DFT results

We ran optPBE-vdW on BaPd2As2 [C2/m] (at 3 GPa) and found that its enthalpy relative to the I4/mmm phase is -20.31 meV/atom.

We ran PET-OMat-S (machine-learned potential) on F$_2$Kr [Fm$\bar{3}$m] (under 4 GPa) (remark: doubtful: it includes the strain energy of another functional's geometry) and found that its enthalpy relative to the I4/mmm phase is 529.8 meV/atom.